NbGe<sub>2</sub> [P6<sub>2</sub>22, No. 180] by r2SCAN meta-GGA => perceptual lightness L* 81, color coordinate a* 1, b* value 1, chroma C* 1
Sr<sub>3</sub>BO<sub>5</sub> [I4/mcm, No. 140] by r2SCAN meta-GGA => perceptual lightness L* 22, color coordinate a* 0.00, b* value -8, chroma C* 8
Sc2MgAl [P4/mmm] by r2SCAN meta-GGA => perceptual lightness L* 79, color coordinate a* 0.00, b* value 3, chroma C* 3
Ta<sub>3</sub>Mn [Immm, No. 71] by r2SCAN meta-GGA => perceptual lightness L* 82, color coordinate a* 0.00, b* value 1, chroma C* 1